DFT results

Within r²SCAN, the complex formed by a carbon interstitial defect and germanium at a substitutional site in silicon (Si) (charge 0, Cs symmetry, local vibrational mode: the highest of 2) is found to have a harmonic vibrational frequency shift on substituting ¹³C for the defect's ¹²C of -30.2 cm-1.

The complex formed by a nitrogen interstitial defect and hafnium-site silicon in baddeleyite-type hafnium oxide (charge +2, C1 symmetry, local vibrational mode: the 3rd highest of 4, mainly a stretch of O-Si) was studied in r²SCAN (remark: its lab check passed, but had no case like this), where its isotopic shift Δν in the harmonic approximation (³⁰Si relative to ²⁸Si at the Si atom of the defect) equals -8.5 cm-1 and its Δω_harm (¹⁶O → ¹⁸O at an O site 1.64 Å from the defect Si) equals -33.2 cm-1.

As on Si's site next to Mg on Si's site in 4H-SiC (P63mc) (4H polytype, charge +1, Cs symmetry, local vibrational mode: the 3rd highest of 4, mostly of atoms other than the defect's Mg, in a phonon gap) was studied in r²SCAN (remark: its lab check passed, but had no case like this), where its harmonic wavenumber shift Δν̃ of the ²⁶Mg-labelled defect relative to the ²⁴Mg defect equals -1.1 cm-1 and its ¹²C→¹³C isotope shift of the harmonic frequency for one C atom 2.10 Å from the defect's Mg equals -14.8 cm-1.

Within r²SCAN, the complex formed by an oxygen self-interstitial and aluminum-site carbon in α-alumina (R-3c, No. 167) (charge +2, C1 symmetry, local vibrational mode: the 3rd highest of 5, shared by the defect's O and C) (remark: its lab check passed, but had no case like this) is found to have a harmonic vibrational frequency shift on substituting ¹³C for the defect's ¹²C of -20.9 cm-1 and a Δω_harm (¹⁶O → ¹⁸O at the defect O) of -8.1 cm-1.